HSE06 on r²SCAN geometries gives a Ga atom (bonded to 4 O; 3.59 Å from the defect) at interstitial H (charge -1; as H on metal; nearest metals Zn at 1.7 Å, In at 1.9 Å, Zn at 2.9 Å, In at 2.9 Å and In at 3.4 Å) in low-density non-crystalline InGaZnO₄ (mass density 5.53 g/cm³) (remark: such values missed their lab check; a learned potential made the glass; usually not the lowest form at this charge; the sign means little, as η is near 1) a ⁷¹Ga quadrupolar coupling constant C_Q of 13.8 MHz.